Calculated properties

Task: estimate the r2SCAN result for the (20-21) surface of ZrTaN2 (P63/mmc).
Answer: surface formation energy 2.02 J m-2

Q: What does r2SCAN give for the (101̄1) face of Sn₂Ir₂Sb (P6₃/mmc)?
A: The surface formation energy is 1.18 J m-2.

Q: What does r2SCAN give for the (0001) surface of TlInO2 (R-3m)?
A: The surface formation energy is 0.02 J m-2.

Q: What does r2SCAN give for the (110) face of B₇C₄N₇ (Cc)?
A: The surface formation energy is 1.14 J m-2.

Task: estimate the PBEsol result for the (110) face of InRhMg (F4̄3m).
Answer: surface formation energy 1.07 J m-2

Q: What does r2SCAN give for the (201) face of BeB₁₀C₄ (C2)?
A: The surface formation energy is 2.76 J m-2.

Q: What does r2SCAN give for the (11-20) surface of PbO (R-3)?
A: The surface formation energy is 0.20 J m-2.

Q: What does r²SCAN+rVV10 give for the (211) face of InAu₂La₂ (P4/mbm)?
A: The surface formation energy is 1.08 J m-2.

Q: What does r²SCAN+rVV10 give for the (001) face of Ag₂Cs₃H₄Br₄F₅ (P4̄2m)?
A: The surface formation energy is 0.34 J m-2.

Q: What does r2SCAN give for the (101̄4) face of CuNi₃Mg₂ (R3̄m) (ISPIN = 1)?
A: The surface formation energy is 1.78 J m-2.

Q: What does r2SCAN give for the (111) face of pyrochlore Zr₂Nd₂O₇ (remark: may be polar)?
A: The surface formation energy is 1.58 J m-2.

Task: estimate the r2SCAN result for the (100) face of InAcO₃ (Pnma).
Answer: surface formation energy 1.15 J m-2

Task: estimate the r²SCAN+rVV10 result for the (001) face of Nb₄Sn₃PbO₁₂F₄ (P2/c).
Answer: surface formation energy 0.83 J m-2

Task: estimate the r2SCAN result for the (0001) face of Mo₂WC₂O₂ (R3̄m).
Answer: surface formation energy 10.21 J m-2

Task: estimate the r²SCAN+rVV10 result for the (110) surface of TlGaTe2 (I4/mcm).
Answer: surface formation energy 0.31 J m-2

Task: estimate the r²SCAN+rVV10 result for the (201̄) face of Y₂O₆S (C2/c).
Answer: surface formation energy 0.98 J m-2